Calculated properties

r²SCAN predicts that YHfCo2 in P4/mmm (remark: metallic, and in good metals electrons carry most of the heat) has a bulk over shear modulus of 1.67, a longitudinal sound speed of 4.68 km/s, a transverse sound speed of 2.70 km/s, a mean sound speed of 3.00 km/s, a Debye temperature of 344 K and a minimum lattice thermal conductivity of 0.83 W/(m K).
r²SCAN+U predicts that Cu4MnCl6F in F-43m (remark: metallic, and in good metals electrons carry most of the heat) has a bulk over shear modulus of 5.14, a longitudinal sound speed of 4.10 km/s, a transverse sound speed of 1.61 km/s, a mean sound speed of 1.83 km/s, a Debye temperature of 193 K and a minimum lattice thermal conductivity of 0.51 W/(m K).